Ti5Mo3 (C2/m), wavelength: 555, thickness: 200
functional: r2SCAN, for the best-conducting or the mean polarisation
remark: above a zero of ε1 at 1.57 eV that is too damped to count
lowest plasmon energy (best-conducting or mean polarization): 10.71 eV

Ti₅Te₄ (I4/m)
functional: r2SCAN, for the best-conducting or the mean polarisation
remark: above a zero of ε1 at 0.27 eV that is too damped to count
lowest plasmon energy (best-conducting or mean polarization): 17.83 eV

NiMoTi₃ (R3m)
functional: r2SCAN, for the best-conducting or the mean polarisation
remark: above a zero of ε1 at 0.22 eV that is too damped to count
lowest plasmon energy (best-conducting or mean polarization): 15.46 eV

Ga₁₂MnY₄ (Im3̄m)
functional: r2SCAN, for the best-conducting or the mean polarisation
lowest plasmon energy (best-conducting or mean polarization): 14.33 eV

Al₃PtMg₃Ge₂ (P6̄2m), wavelength: 532, thickness: 10
functional: PBEsol, for the best-conducting or the mean polarisation
remark: above a zero of ε1 at 0.87 eV that is too damped to count
lowest plasmon energy (best-conducting or mean polarization): 15.81 eV

Y3S4 (C2/m)
functional: r2SCAN+rVV10, for the best-conducting or the mean polarisation
lowest plasmon energy (best-conducting or mean polarization): 1.56 eV

Pt₆TiZr (P6₃/mmc)
functional: r2SCAN, for the best-conducting or the mean polarisation
remark: above a zero of ε1 at 0.25 eV that is too damped to count
lowest plasmon energy (best-conducting or mean polarization): 12.43 eV

Cu₅Ge₂ (Cmcm)
functional: r2SCAN, for the best-conducting or the mean polarisation
lowest plasmon energy (best-conducting or mean polarization): 16.32 eV

NiLaGe₂ (Cmcm)
functional: r2SCAN, for the best-conducting or the mean polarisation
remark: above a zero of ε1 at 1.77 eV that is too damped to count
lowest plasmon energy (best-conducting or mean polarization): 14.96 eV

Ta₂Zr₄C₅ (C2/m)
functional: r2SCAN, for the best-conducting or the mean polarisation
remark: above a zero of ε1 at 1.64 eV that is too damped to count
lowest plasmon energy (best-conducting or mean polarization): 20.75 eV

SrRhP (P213), wavelength: 633, thickness: 10
functional: r2SCAN, for the best-conducting or the mean polarisation
remark: above a zero of ε1 at 0.32 eV that is too damped to count
lowest plasmon energy (best-conducting or mean polarization): 13.93 eV

GaV₅C₂ (Immm)
functional: r2SCAN, for the best-conducting or the mean polarisation
remark: above a zero of ε1 at 1.08 eV that is too damped to count
lowest plasmon energy (best-conducting or mean polarization): 21.96 eV